1. Pd2InAl (P63/mmc): r²SCAN resistivity from phonons at 300 K (in the basal plane) 6.301 μΩ cm, resistivity from phonons at 300 K (along c) 10.86 μΩ cm, electron-phonon coupling constant λ 0.275, electrons' mean free path at 300 K 15.70 nm
2. GaAl3P3N (No. 38): GGA-PBEsol formation energy -0.49 eV/atom
3. PtRhIn2 (No. 123): GGA-PBEsol bulk modulus 170 GPa
4. rock-salt CaO (Fm-3m), +4.5% shear strain between [110] and [001]: r²SCAN lowest optical phonon at the zone centre (negative if imaginary) 287.8 cm⁻¹